DFT results

r2SCAN predicts that FeLa₂NaO₆ in R-3, No. 148 has a direction-averaged hole mass mh (harmonic mean) of 4.644 mₑ and a highest spin moment of any atom of 2.492 μB.
SCAN predicts that In₂CdGeO₆ in R-3, No. 148 has a direction-averaged hole mass mh (harmonic mean) of 1.630 mₑ.
r²SCAN+D4 gives LiLa2AuO2Te2 in P-4m2 a direction-averaged hole mass mh (harmonic mean) of 0.430 mₑ.
TASK predicts that Ga2AlPSb2 in Imm2 has a direction-averaged hole mass mh (harmonic mean) of 0.182 mₑ.
PBEsol predicts that Al₂InSc₃N₆ in P-3m1, No. 164 has a direction-averaged hole mass mh (harmonic mean) of 0.634 mₑ, a modulus of rigidity (Hill average) of 133.3 GPa, an isotropic Young's modulus in the Voigt–Reuss–Hill (VRH) scheme of 332.4 GPa, an elastic stiffness c11 of 425.8 GPa and an elastic stiffness c12 of 133.8 GPa.
LAK gives AuLuTe₂ in R-3m, No. 166 a direction-averaged hole mass mh (harmonic mean) of 0.311 mₑ.
r2SCAN gives Pb₃SnSTeSe₂ in Pmm2, No. 25 (remark: doubtful) a direction-averaged hole mass mh (harmonic mean) of 0.124 mₑ.
SCAN+rVV10 gives Al₆Mn₃V₂Nb in Imm2, No. 44 (remark: doubtful) a direction-averaged hole mass mh (harmonic mean) of 0.582 mₑ.
r²SCAN+rVV10 gives InAl₃ZnCdO₈ in Cm, No. 8 (remark: doubtful) a direction-averaged hole mass mh (harmonic mean) of 1.578 mₑ.
TM predicts that TaTlRb₂Se₄ in I-42m, No. 121 has a direction-averaged hole mass mh (harmonic mean) of 0.992 mₑ.
SOGGA predicts that WBa₂O₅ in C2/c, No. 15 (remark: doubtful) has a direction-averaged hole mass mh (harmonic mean) of 2.097 mₑ.
r2SCAN predicts that AuLi₃Cl₄ in R3m, No. 160 (remark: doubtful) has a direction-averaged hole mass mh (harmonic mean) of 4.549 mₑ.